- cubic CaF2, Ir substitutional on Ca (IrCa): hybrid DFT (HSE06) (remark: this charge state isn't settled) minimum Ir–F interatomic distance in charge state -1 2.03 Å, off-center distance of the Ir dopant, charge state -1 1.31 Å, minimum Ir–F interatomic distance in charge state -3 2.06 Å, off-center distance of the Ir dopant, charge state -3 1.31 Å, minimum Ir–F interatomic distance in charge state -4 2.56 Å, off-center distance of the Ir dopant, charge state -4 1.21 Å